DFT results

We ran PET-OMAD-S (machine-learned potential) on GeSi3C3Sn in P3m1 (+1.5% biaxial strain in the (0001) plane) and found that its volume per atom is 14.2 Å^3/atom.